Computed values

r2SCAN meta-GGA gives orthorhombic TiTaNi₅Pt (Pmm2) a density of states within about 0.2 eV of the Fermi energy of 1.226 states/eV per atom, a polycrystalline shear modulus in the Voigt-Reuss-Hill approximation of 77.14 GPa, an E_VRH of 208.2 GPa, a Hill-averaged Poisson ratio of 0.349, a longitudinal sound velocity vl (polycrystalline) of 5.271 km/s and a speed of sound (shear waves, polycrystal) of 2.535 km/s.
DFT (PBEsol) gives tetragonal potassium niobium oxide (P4mm) (under biaxial strain of +2% in the (110) plane) a strain-induced change in total energy of 7.024 meV atom⁻¹ and a direction-averaged in-plane stress σip (positive for tension) of 4.474 GPa.